* the reaction MoH2Cp2(g) + 16 N2H4(g) → Mo(s) + 10 HCN(g) + 22 NH3(g): CCSD(T) with measured sublimation enthalpies reaction enthalpy at 298 K -15.93 eV
* the reaction Ru(PhEt)(chd)(g) + 16 H2O(g) → Ru(s) + C6H6(g) + 8 CO2(g) + 22 H2(g), PhEt: ethylbenzene, chd: 1,3-cyclohexadiene: ωB97M-V with measured sublimation enthalpies (remark: this method missed its lab check) reaction enthalpy at 298 K 6.35 eV
* reaction Cu(hfac)(vtms)(g) + Al(CH3)3(g) → Cu(s) + Al(hfac)(CH3)2(g) + vtms(g) + CH3(g), hfac: hexafluoroacetylacetonate, vtms: vinyltrimethylsilane, SiC5H12: CCSD(T) with measured sublimation enthalpies reaction enthalpy at 298 K 0.03 eV